| crystal | space group | case | theory | remark | result |
|---|---|---|---|---|---|
| AgCu$_7$ | Fmmm | lithium atom occupying a silver lattice site, 1 in 4 | r2SCAN meta-GGA | - | unit cell dimension a 5.161 Å; unit cell dimension b 7.222 Å; unit cell dimension c 10.34 Å; mean dopant-site bond length (CN = 12) 2.552 Å; ΔV$_{atom}$/V$_{atom}$ -1.401 % |
| K3NaCu2As2 | Pm | neutral As vacancy (9-fold site), 32-atom cell | DFT (PBEsol) | - | calculated maximum gap around the Fermi energy 0.826 eV; calculated electronic gap between occupied and empty levels 0.000 eV |
| La$_5$CSe$_4$ | I4 | neutral lanthanum self-interstitial, 40-atom cell | r2SCAN meta-GGA | - | largest atomic shift in the host crystal 0.948 Å |
| Sn$_6$Te$_3$Se$_2$ | C2/m | - | DFT-LDA | doubtful: it includes the strain energy of another functional's geometry | ΔE$_{mix}$ vs. C2/m Sn$_6$Se$_5$ and C2/m Sn$_6$Te$_5$ -6.228 meV/atom |
| Zr2WCrMo2 | C2/m | - | DFT (PBEsol) | - | D(E) averaged from about 0.4 eV below to about 0.4 eV above E$_F$ 0.659 states/eV per atom; ΔE$_{mix}$ vs. R$\bar{3}$m Zr$_2$WMo$_3$ and R$\bar{3}$m Zr$_2$WCr$_3$ 8.496 meV/atom |
| CdHg2Te3 | I-4m2 | (100) surface, 6.9 Å film | r2SCAN+D4+SOC | doubtful: it includes the strain energy of another functional's geometry | surface energy 0.28 J m⁻² |
| CrGeO$_4$ | I4$_1$md | - | PBEsol+DMFT | - | largest long-lived d-shell local moment in the paramagnetic state 1.992 μB; maximum equal-time d-shell moment 2.357 μB |
| TiTa$_2$Ge$_2$ | P4/mbm | (100) facet, 13.4 Å film | r2SCAN meta-GGA | - | workfunction 4.30 eV |